MS-PBEl run on hexagonal ditungsten trinitride finished: calculated band-gap energy = 0.00 eV
TPSSh run on alpha-tungstic oxide [#130], under uniaxial strain of -0.75% in the [001] direction finished: calculated band-gap energy = 1.72 eV; vs experiment: unstrained WO3 (phase not stated): band gap = 2.8 eV (orthorhombic)